Calculations on gallium atoms randomly occupying aluminum lattice sites in Al (aluminium) in Fm-3m (N_defects/N_sites = 5.8/100) with PBEsol yield a typical Ga–Ga NN distance of 3.63 Å, a typical separation of Ga from its nearest Al neighbour of 2.83 Å and a typical Al–Al NN distance of 2.83 Å.